DFT results

PBE gives TiTaSiGe (Pmmm, #47) an a of 3.611 Å, a length of lattice vector b of 4.665 Å, a unit cell dimension c of 7.574 Å, a D_calc of 8.578 g/cm^3, a mean distance to the closest neighbouring atom of 2.602 Å and a minimum first-shell distance around Si of 2.589 Å.